* Ba4Mg2RhCu [P-6m2]: DFT-PBEsol electronic density of states near the Fermi level (within about 0.4 eV) 0.873 states/eV per atom
* Cd2Sn2As3P [Fmm2]: MS-PBEl electronic density of states near the Fermi level (within about 0.4 eV) 0.089 states/eV per atom, excess enthalpy over a mechanical mixture of P-4m2 CdSnAs2 and P-4m2 CdSnP2 2.686 meV atom⁻¹
* titanium copper sulfide TiCu3S4 [I-42m], neutral missing S atom, periodic cell with 32 atoms: DFT-PBEsol electronic density of states near the Fermi level (within about 0.4 eV) 0.545 states/eV per atom
* hafnium niobium carbide Hf2NbC3 [P-3m1], Hf-site Ti, sublattice concentration 1/8: r²SCAN+rVV10 electronic density of states near the Fermi level (within about 0.4 eV) 0.237 states/eV per atom
* vanadium gold copper carbide V4AuCuC2 [P-6m2]: DFT-r2SCAN electronic density of states near the Fermi level (within about 0.4 eV) 0.648 states/eV per atom
* intermetallic In2Au2Sn3 [I4mm], In-site Hg (12-fold site), sublattice concentration 1/10: MS-B86bl electronic density of states near the Fermi level (within about 0.4 eV) 0.392 states/eV per atom
* HfMoN2 [P-6m2], neutral N-on-Hf antisite, 32-atom cell: DFT-r2SCAN electronic density of states near the Fermi level (within about 0.4 eV) 0.470 states/eV per atom
* molybdenum phosphide MoP2 [Cmc21], Mo-site In, 25% In doping: DFT-HSE06 electronic density of states near the Fermi level (within about 0.4 eV) 0.226 states/eV per atom
* NbNiCuAl [I-4m2]: r²SCAN+rVV10 electronic density of states near the Fermi level (within about 0.4 eV) 0.513 states/eV per atom
* intermetallic V7Rh [I4/mmm]: MS1 electronic density of states near the Fermi level (within about 0.4 eV) 0.989 states/eV per atom
* intermetallic Mg3Ga13 [Amm2], Ga-site Al (site 3 of 7), sublattice concentration 1/26: WC electronic density of states near the Fermi level (within about 0.4 eV) 0.363 states/eV per atom
* Ta2NbRu3 [P4/mmm]: DFT-PBEsol electronic density of states near the Fermi level (within about 0.4 eV) 0.843 states/eV per atom
* TaSiGe [P3112]: DFT (LDA) electronic density of states near the Fermi level (within about 0.4 eV) 0.306 states/eV per atom, excess enthalpy over a mechanical mixture of P6422 TaSi2 and P6422 TaGe2 20.59 meV atom⁻¹
* A15 Ta3Au, Ta-site Pd, sublattice concentration 1/24: DFT-HSE06 electronic density of states near the Fermi level (within about 0.4 eV) 0.769 states/eV per atom
* NbCu4 [I4/m]: DFT-HSE06 electronic density of states near the Fermi level (within about 0.4 eV) 0.466 states/eV per atom
* MnFe4PdNi4 [P4mm], Pt substituting for Fe (site 2 of 4), 25% Pt: optB88-vdW electronic density of states near the Fermi level (within about 0.4 eV) 1.079 states/eV per atom, spin polarization near E_F -31.75 %, highest spin magnetic moment among all atomic sites 3.304 Bohr magnetons